Simulation summary

| compound | space group | system | theory | net magnetic moment μ [μ_B/atom] |
|---|---|---|---|---|
| Ag2Mn | Pnma | - | GGA-PBEsol | 0.00 |
| CrIr2Ni9 | P4/mmm | on the lattice of CrFe2Ni9 | r²SCAN | 0.88 |
| AlO3Ti | R3m | - | LDA+U+SOC | 0.20 |
| Pt4SSe9V | P3m1 | - | rev-vdW-DF2 | 0.09 |
| Ru5Co2 | C2/m | spins parallel | HSE06 | 0.62 |
| AlCo5 | P-62m | (0001) biaxial strain, ε = +2% | r²SCAN | 1.38 |
| Co6Ge5Ti | Cmmm | - | r²SCAN | 0.47 |
| Cl3CoNa | Cmc21 | - | HSE06+D3(BJ) | 0.60 |